Task: estimate the DD-r2SCANH with spin-orbit coupling result for BaHfF6 (R-3, no. 148).
Answer: excess of the least direct gap over the band gap by DD-r2SCANH 0.00 eV

Q: What does DD-r2SCANH with spin-orbit coupling give for ZrSnO4 (Pmmm, no. 47)?
A: The excess of the least direct gap over the band gap by DD-r2SCANH is 0.00 eV.

Q: What does DD-r2SCANH with spin-orbit coupling give for cristobalite-like GeSe2 (I-42d, no. 122)?
A: The excess of the least direct gap over the band gap by DD-r2SCANH is 0.36 eV.

Task: estimate the DD-r2SCANH with spin-orbit coupling result for MgSiXe4F14 (I4, no. 79).
Answer: excess of the least direct gap over the band gap by DD-r2SCANH 0.03 eV

Q: What does DD-r2SCANH with spin-orbit coupling give for ZrSn3O8 (Pmmm, no. 47)?
A: The excess of the least direct gap over the band gap by DD-r2SCANH is 0.00 eV.

Q: What does DD-r2SCANH with spin-orbit coupling give for RbNbO3 (P4mm)?
A: The excess of the least direct gap over the band gap by DD-r2SCANH is 0.98 eV.

Task: estimate the DD-r2SCANH with spin-orbit coupling result for MgAl2Se4 (I-4).
Answer: excess of the least direct gap over the band gap by DD-r2SCANH 0.02 eV

Task: estimate the DD-r2SCANH with spin-orbit coupling result for CsCuTeS3 (P213, no. 198).
Answer: excess of the least direct gap over the band gap by DD-r2SCANH 0.06 eV

Task: estimate the DD-r2SCANH with spin-orbit coupling result for ordered Hf0.5Ti0.5O2 (I41/a, no. 88).
Answer: excess of the least direct gap over the band gap by DD-r2SCANH 0.16 eV

Task: estimate the DD-r2SCANH with spin-orbit coupling result for ZrGeO4 (I41/a, no. 88).
Answer: excess of the least direct gap over the band gap by DD-r2SCANH 0.16 eV

Task: estimate the DD-r2SCANH result for NaVO3 (Cc, no. 9).
Answer: excess of the least direct gap over the band gap by DD-r2SCANH 0.05 eV

Task: estimate the DD-r2SCANH with spin-orbit coupling result for tetragonal LiYF4.
Answer: excess of the least direct gap over the band gap by DD-r2SCANH 0.00 eV